Simulation summary

TASK run on InSiTe2S (C2), at 1 gigapascals finished: calculated VBM–CBM gap = 1.04 eV
DFT (PBEsol) run on CeCuGe (P63/mmc), +1.6% (0001) biaxial strain (remark: doubtful) finished: D(E) averaged from about 0.2 eV below to about 0.2 eV above E_F = 2.494 states/eV per atom
DD-RSH-CAM run on AsFCl2 (Cm), at 1.5 gigapascals finished: calculated smallest valence-to-conduction band gap at the same k-point = 5.812 eV
DFT (PBEsol) run on MgRh2B2 (I4/mmm) finished: resistivity–mean free path product in the basal plane = 23.48 10⁻¹⁶ Ω m², c-axis resistivity scaling figure of merit (ρ_0λ) = 33.68 10⁻¹⁶ Ω m², polycrystalline Poisson's ratio ν (Hill average) = 0.303, longitudinal wave velocity of the polycrystalline aggregate = 6.770 km/s, transverse sound velocity v_t of the polycrystalline aggregate = 3.600 km/s, θ_D from the mean sound velocity = 531.0 K
LAK run on Al3PSb2 (I-4m2), at 6 gigapascals finished: cell volume per atom = 25.0 Å³/atom
r2SCAN meta-GGA run on Ba5SrSe2Te4 (C2/m) finished: cell volume per atom = 40.6 Å³/atom
DFT-LDA run on In2Al2AsSb3 (Pmm2) finished: longitudinal wave velocity of the polycrystalline aggregate = 4.235 km/s, transverse sound velocity v_t of the polycrystalline aggregate = 2.345 km/s, θ_D from the mean sound velocity = 252.2 K
DFT-LDA run on W2GeSi3 (P4/mmm) finished: D(E) averaged from about 0.4 eV below to about 0.4 eV above E_F = 0.167 states/eV per atom